First-principles data

Ag2MgSiS4 [I-42m], holes by r2SCAN with spin–orbit coupling → maximum power factor divided by relaxation time at 300 K with a Seebeck coefficient magnitude of at least 100 μV/K 12 ×10¹⁰ W/(m K² s)
ordered Hg₀.₅Cd₀.₅S [Pmn2₁] by r2SCAN+rVV10 and r2SCAN → C44 12.1 GPa, C55 12.5 GPa, C66 13.6 GPa